CdZnSSe (space group R3m) / Stillinger-Weber (force field) / G_VRH 37.59 GPa / Young's modulus (Voigt–Reuss–Hill average) 95.15 GPa / elastic tensor component C11 119.7 GPa / elastic tensor component C12 41.06 GPa / elastic tensor component C13 39.81 GPa / elastic tensor component C33 128.6 GPa
ordered PdGe0.25Si0.75 (space group P21, #4) / PET-OMat-S (machine-learned potential) / volume per atom 15.5 Å^3/atom
Cd4S6Si (space group Cc, #9) / DFT-PBEsol / harmonic average of the effective mass of holes over crystal directions 1.212 m_e
PdRh (space group R-3m, #166) / DFT-PBEsol / unit cell dimension a 2.712 angstrom / c-axis lattice parameter 26.48 angstrom / density 12.36 g/cm³ / nearest-neighbor distance averaged over all atoms 2.667 angstrom / smallest first-neighbour distance of palladium 2.712 angstrom / maximum first-shell bond length around palladium 2.764 angstrom
ordered Sn0.25Ge0.625Si0.125 (space group Pm, #6), +3% uniaxial strain along [100] / GFN1-xTB (tight binding) / strain energy per atom 4.610 meV per atom / longitudinal stress in uniaxial tension (+) or compression (−) 2.057 GPa
CTi2O6 (space group C222) / SevenNet-0 (machine-learned potential) / volume per atom 15.4 Å^3/atom
Fe2SbTe (space group P-6m2), -0.8% uniaxial strain along [0001] / DFT-PBEsol / magnetic moment 0.58 Bohr magnetons per atom
AuNiSn8 (space group C222, #21) / DFT-PBEsol / D(E) averaged from about 0.2 eV below to about 0.2 eV above E_F 0.390 states/eV per atom
Co3Fe2Pt3 (space group P-4m2, #115) / PET-OMat-S (machine-learned potential) / volume per atom 12.7 Å^3/atom
Ag3BrI2 (space group P-3m1, #164) / DFT-PBE / formation enthalpy -0.31 eV per atom
GaInO6Y2 (space group P-6m2, #187), at 16 GPa / DFT-PBEsol / unit cell dimension a 3.495 angstrom / c-axis lattice parameter 11.44 angstrom / density 6.289 g/cm³ / nearest-neighbor distance averaged over all atoms 2.004 angstrom / smallest first-neighbour distance of yttrium 2.212 angstrom / maximum first-shell bond length around yttrium 2.228 angstrom
AlGa3In2Sb6 (space group Pmm2, #25) / DFT-PBEsol / volume per atom 30.7 Å^3/atom